Calculated properties

crystal & space group & case & method & remark & result \\
\hline
Bi$_{2}$FeAlO$_{6}$ & R3, rhombohedral & Pb$_\text{Bi}$ (site 2 of 2), 1 of 8 replaced & LDA+U & not the ground state & net spin magnetization integrated over the cell 19.09 Bohr magnetons; maximum local spin moment 4.098 Bohr magnetons \\
CdMg4S5 & Cm & neutral Mg vacancy (site 2 of 4), 30-atom cell & r2SCAN & - & net spin magnetization integrated over the cell 1.974 Bohr magnetons; maximum local spin moment 0.291 Bohr magnetons \\
Hf3ZrS8 & P-3m1 & neutral S vacancy (site 2 of 4), 36-atom cell & r2SCAN & doubtful: the moment doesn't fit the electron count, so bands are partly filled on this k-mesh & net spin magnetization integrated over the cell 1.845 Bohr magnetons; maximum local spin moment 0.266 Bohr magnetons \\
Li$_{2}$MgMn$_{3}$O$_{8}$ & R-3m, rhombohedral & Va$_\text{Li}^{0}$, 28-atom supercell & PBE & - & net spin magnetization integrated over the cell 17 Bohr magnetons; maximum local spin moment 2.430 Bohr magnetons \\
low quartz (SiO$_{2}$) & - & N$_\text{O}$, x_N = 5.56% & PBE & - & net spin magnetization integrated over the cell 1 Bohr magnetons; maximum local spin moment 0.712 Bohr magnetons \\
InGaSe$_{2}$ & P-6m2, hexagonal & Pb$_\text{In}$, 1 of 8 replaced & PBE+D3(BJ) & doubtful: the moment doesn't fit the electron count, so bands are partly filled on this k-mesh & net spin magnetization integrated over the cell 0.759 Bohr magnetons; maximum local spin moment 0.073 Bohr magnetons \\
MgCdSTe & P3m1 & Cu substituting for Mg, under +1% of biaxial strain in the (0001) plane (on the ordered crystal's own axes), 1 in 9 & MS2 & doubtful & net spin magnetization integrated over the cell 1 Bohr magnetons \\
dolomite-type BaB$_{2}$TiO$_{6}$ & R-3, rhombohedral & Sb$_\text{Ti}$, 1 of 4 replaced & SCAN & - & net spin magnetization integrated over the cell 1 Bohr magnetons; maximum local spin moment 0.309 Bohr magnetons \\
Y$_{2}$GeSiO$_{7}$ & Cm, monoclinic & Cl$_\text{O}$ (site 1 of 5), 1 of 21 replaced & PBE & - & net spin magnetization integrated over the cell 1 Bohr magnetons; maximum local spin moment 0.128 Bohr magnetons \\
rutile TiO$_{2}$ & P4$_{2}$/mnm, tetragonal & P$_\text{O}$, 1 of 16 replaced & PBE+U & - & net spin magnetization integrated over the cell 1 Bohr magnetons; maximum local spin moment 0.608 Bohr magnetons \\
InGa$_{2}$As$_{3}$ & R3, rhombohedral & Ti$_\text{In}$ (site 2 of 2), 1 of 4 replaced & LDA & doubtful: the moment doesn't fit the electron count, so bands are partly filled on this k-mesh & net spin magnetization integrated over the cell 0.875 Bohr magnetons; maximum local spin moment 0.738 Bohr magnetons \\
Al2GaInO6 & R3 & substitutional Zn on the Al site (site 2 of 2), 1 out of 8 & PBE & - & net spin magnetization integrated over the cell 1 Bohr magnetons; maximum local spin moment 0.109 Bohr magnetons \\